Simulation summary

Q: What does r²SCAN give for the (001) facet of GdNiGe$_{3}$ (gadolinium nickel germanide) (Cmmm) (NiGe$_{2}$ termination above GdGe)?
A: The electron work function is 5.05 eV.

Q: What does r2SCAN+rVV10 give for the (110) facet of Cu2 Se1 Sn1 Te3 Zn1 (Cm) (a half-occupied layer of Te termination above Zn)?
A: The electron work function is 5.08 eV.

Q: What does r²SCAN give for the (11$\bar{1}$) facet of SrLa$_{3}$Cr$_{4}$O$_{12}$ (strontium lanthanum chromium oxide) (Cm) (0.5 O (out of 2 O) termination above SrLa)?
A: The electron work function is 3.01 eV.

Q: What does r²SCAN give for the (101) facet of O5 P1 V2 (I4$_{1}$/amd) (a half-occupied layer of V termination above O)?
A: The electron work function is 3.34 eV.

Task: estimate the r²SCAN result for the (001) facet of C2 O1 Zr3 (C2/m) (a half-occupied layer of CO$_{2}$ termination above 3 Zr).
Answer: electron work function 4.47 eV

Task: estimate the r²SCAN result for the (10$\bar{1}$0) facet of Sc$_{6}$IrTe$_{2}$ (scandium iridium telluride) (P$\bar{6}$2m) (Sc termination above Te).
Answer: electron work function 3.24 eV

Task: estimate the r²SCAN result for the (100) facet of L21 Cu$_{2}$TiAl (TiAl termination above 2 Cu).
Answer: electron work function 4.10 eV

Task: estimate the r²SCAN result for the (101) facet of Nb-Ru compound Nb$_{8}$Ru (I4/mmm) (3 Nb termination above Nb$_{2}$Ru).
Answer: electron work function 3.62 eV

Q: What does r²SCAN give for the (211) facet of LaFe$_{4}$P$_{12}$ (lanthanum iron phosphide) (Im$\bar{3}$) (P termination above Fe (out of Fe$_{2}$P$_{2}$), P, P and P)?
A: The electron work function is 4.58 eV.

Q: What does r²SCAN give for the (10-11) surface of La3Ir2 (R-3) (ending in Ir over La and La)?
A: The electron work function is 2.78 eV.

Task: estimate the r²SCAN result for the (001) facet of Ti-V-In compound Ti$_{2}$VIn (P4/mmm) (In termination above Ti).
Answer: electron work function 3.96 eV

Task: estimate the r²SCAN result for the (010) facet of TiV$_{7}$O$_{12}$ (titanium vanadium oxide) (P1) (2 O termination above 2 V, 2 V, 2 O and O).
Answer: electron work function 3.25 eV

Q: What does r²SCAN give for the (100) facet of C15 ZrMo$_{2}$ (2 Mo termination above Zr)?
A: The electron work function is 3.67 eV.

Q: What does r²SCAN give for the (110) facet of L12 ThIn$_{3}$ (2 In termination above ThIn)?
A: The electron work function is 4.02 eV.

Q: What does r²SCAN give for the (11$\bar{2}$0) facet of ZrIr$_{3}$B$_{4}$ (zirconium iridium boride) (P6$_{3}$/m) (a half-occupied layer of B termination above a half-occupied layer of Ir and Ir)?
A: The electron work function is 4.78 eV.

Task: estimate the r²SCAN result for the (11$\bar{2}$0) facet of Hf$_{2}$Co$_{12}$P$_{7}$ (hafnium cobalt phosphide) (P$\bar{6}$) (Hf (out of Hf$_{2}$P) termination above CoP and P).
Answer: electron work function 3.96 eV

Q: What does r²SCAN give for the (211) facet of YCu$_{2}$O$_{4}$ (yttrium copper oxide) (I4$_{1}$/a) (O termination above YO$_{2}$)?
A: The electron work function is 5.06 eV.

Q: What does r²SCAN give for the (101) facet of zinc germanium dinitride (ZnGeN$_{2}$) (I$\bar{4}$2d) (a half-occupied layer of N termination above Zn)?
A: The electron work function is 5.72 eV.

Task: estimate the r²SCAN result for the (110) facet of Sc-Pd-In compound Sc$_{2}$Pd$_{2}$In (P4/mbm) (a half-occupied layer of In termination above Sc).
Answer: electron work function 4.06 eV

Q: What does r²SCAN give for the (11$\bar{2}$) facet of Pt1 S3 Se2 Y6 (C2/m) (Pt1 S3 Se2 Y6 termination above Pt1 S3 Se2 Y6)?
A: The electron work function is 2.72 eV.

Q: What does r²SCAN give for the (0001) facet of Ba-Pd-Cu compound Ba$_{6}$PdCu (P$\bar{3}$1c) (a half-occupied layer of Cu termination above 3 Ba)?
A: The electron work function is 2.63 eV.

Task: estimate the r²SCAN result for the (110) facet of Sr-Co-Zn-Ga compound SrCoZn$_{2}$Ga (P4/mmm) (a half-occupied layer of Zn termination above SrCoGa).
Answer: electron work function 3.58 eV

Q: What does r²SCAN give for the (001) surface of Sc8CoNi2 (C2/m) (ending in half a plane of Sc over ScNi)?
A: The electron work function is 3.11 eV.

Q: What does r²SCAN give for the (111) surface of Fe2AlSi (Pm-3m) (ending in Fe over AlSi3)?
A: The electron work function is 4.51 eV.

Q: What does r²SCAN give for the (100) facet of ordered LaAu$_{2}$Ge$_{0.5}$Si$_{1.5}$ (P$\bar{4}$m2) (LaAu$_{2}$Si$_{2}$ termination above LaAu$_{2}$GeSi)?
A: The electron work function is 4.12 eV.

Q: What does r²SCAN give for the (101) facet of marcasite-type ruthenium diphosphide (Pnnm) (P termination above Ru)?
A: The electron work function is 4.97 eV.

Q: What does r²SCAN give for the (10$\bar{1}$1) facet of BaGa$_{2}$H$_{2}$ (barium gallium hydride) (P$\bar{3}$m1) (H termination above H)?
A: The electron work function is 3.53 eV.

Task: estimate the r²SCAN result for the (103) facet of Sc-Mg-Ag compound Sc$_{2}$Mg$_{2}$Ag (I4/mmm) (a half-occupied layer of Ag termination above Sc).
Answer: electron work function 3.73 eV

Task: estimate the r²SCAN result for the (101) facet of La$_{2}$Rh$_{3}$IrGe$_{4}$ (lanthanum rhodium iridium germanide) (P$\bar{4}$m2) (2 Rh termination above 2 Ge).
Answer: electron work function 4.87 eV

Task: estimate the r²SCAN result for the (001) facet of Ni1 O3 P1 Sc1 Sr2 (P4/nmm) (O termination above Sr).
Answer: electron work function 2.34 eV

Q: What does r²SCAN give for the (001) facet of Hf-Mn-Co compound Hf$_{2}$MnCo (P4/mmm) (Hf termination above Co)?
A: The electron work function is 3.92 eV.

Task: estimate the r²SCAN result for the (100) facet of austenitic Ni$_{2}$FeGa (FeGa termination above 2 Ni).
Answer: electron work function 4.06 eV